DFT results

When O-precovered Mo(110) (10.7 O per nm²) with adsorbed MoBr4 (supercell area of 1.12 nm²) is calculated with rev-vdW-DF2 (remark: this method missed its lab check on clean surfaces; a bond is so stretched that an adsorbate may be little more than its pieces; the layer rearranges into a higher form than its reference, and a lower one may exist; it may split as it lands; the layer has a lower arrangement that the search missed), the adsorption energy (negative values indicate binding) is -3.15 eV.

We ran RPBE-D3//r2SCAN+rVV10 on SiH2Cl2 adsorbed on OH-terminated amorphous Ta2O5 (4.7 OH nm⁻²) (adsorbed without dissociation, 0.79/nm²) (remark: not checked against measurements; one small patch, and a learned potential made the glass; the surface is metastable, as it has a lower form; at best metastable, as a reacted form is lower in r2SCAN+rVV10) and found that its E_ads (negative for stable adsorption) is -0.79 eV.

When Al(CH3)2Cl* on Al3Ta(110) (Al-terminated) with 7.2 Br per nm² pre-adsorbed (supercell area of 1.4 nm²) is calculated with r2SCAN+rVV10//rev-vdW-DF2 (remark: the same calculation in rev-vdW-DF2 missed its lab check on clean surfaces; the surface itself rearranges; the layer rearranges into a lower form than its reference; may include a further rebuilding of the surface), the adsorption energy (negative values indicate binding) is -0.62 eV.

We ran RPBE-D3//r2SCAN+rVV10 on Zr(NMe2)4 adsorbed on bare α-quartz SiO2(0001), closed by siloxane bridges (adsorbed without dissociation, 0.70/nm²) (remark: not checked against measurements) and found that its E_ads (negative for stable adsorption) is -0.67 eV.

We ran r2SCAN+rVV10 on acetylacetone (enol) adsorbed on Ge(111), with one Cl on each top Ge atom (adsorbed without dissociation, 0.80/nm²) (remark: not checked against measurements) and found that its E_ads (negative for stable adsorption) is -0.40 eV.

We ran RPBE//rev-vdW-DF2 on O2 adsorbed on Rh(211) precovered with 7.5 O per nm² (1.07 nm² cell) (remark: the same calculation in rev-vdW-DF2 missed its lab check on clean surfaces; an adsorbed state may be short-lived) and found that its adsorption energy (negative values indicate binding) is -0.64 eV.

We ran r2SCAN+rVV10 on Si(OEt)4 adsorbed on bare β-Si3N4(0001) (adsorbed without dissociation, 0.67/nm²) (remark: not checked against measurements; partly dissociated, with a bond stretched by over 18%; the surface is metastable, as it has a lower form) and found that its E_ads (negative for stable adsorption) is -5.48 eV.

We ran rev-vdW-DF2 on N(CH3)3 adsorbed on θ-CuAl2(101) (Al/Cu-terminated) (remark: this method missed its lab check) and found that its adsorption energy (negative values indicate binding) is -1.04 eV and its E_form (ref. CH4(g), NH3(g), H2(g)) is 1.58 eV.

When SiMe2(NMe2)2 adsorbed on bare monoclinic HfO2(001) (adsorbed without dissociation, 0.95/nm²) is calculated with HSE06-D3//r2SCAN+rVV10 (remark: not checked against measurements; the surface is metastable, as it has a lower form; a bond of the surface opens), the E_ads (negative for stable adsorption) is -2.20 eV.

When Hf(NEtMe)4 adsorbed on Si(111), with one Cl on each top Si atom (adsorbed without dissociation, 0.65/nm²) is calculated with HSE06-D3//r2SCAN+rVV10 (remark: not checked against measurements; the gap nearly closes, so it's sensitive to the cell and method), the E_ads (negative for stable adsorption) is -0.74 eV.

We ran r2SCAN+rVV10//rev-vdW-DF2 on Ir(EtCp)(cod) adsorbed on Ir(211) precovered with 7.7 NH per nm² (1.82 nm² cell, cod: 1,5-cyclooctadiene) (remark: the same calculation in rev-vdW-DF2 missed its lab check on clean surfaces; an adsorbed state may be short-lived) and found that its adsorption energy (negative values indicate binding) is -1.34 eV.

When acetylacetone (enol) adsorbed on InP(100)-(2×2), ending in P dimers with one H each (adsorbed without dissociation, 0.72/nm²) is calculated with r2SCAN+rVV10 (remark: not checked against measurements), the E_ads (negative for stable adsorption) is -0.83 eV.

When O2 adsorbed on Ru(10-15) precovered with 1.8 (EtCp) per nm² (1.69 nm² cell) is calculated with rev-vdW-DF2 (remark: this method missed its lab check on clean surfaces; an adsorbed state may be short-lived; it may split as it lands), the adsorption energy (negative values indicate binding) is -2.24 eV.

We ran HSE06-D3//r2SCAN+rVV10 on aniline adsorbed on bare amorphous Al2O3 (adsorbed without dissociation, 0.90/nm²) (remark: not checked against measurements; one small patch, and a learned potential made the glass) and found that its E_ads (negative for stable adsorption) is -1.87 eV.

We ran HSE06-D3//r2SCAN+rVV10 on Ti(OiPr)4 adsorbed on hydroxylated rutile SnO2(110), with 4.7 terminal OH and 4.7 bridging OH per nm² (adsorbed without dissociation, 0.58/nm²) (remark: not checked against measurements; depends on the slab's thickness; at best metastable, as a reacted form is lower in r2SCAN+rVV10) and found that its E_ads (negative for stable adsorption) is -1.60 eV.

When Si(OEt)4 adsorbed on bare Al(111) (adsorbed without dissociation, 0.91/nm²) is calculated with rev-vdW-DF2 (remark: the same calculation in r2SCAN+rVV10 missed its lab check), the E_ads (negative for stable adsorption) is -0.93 eV.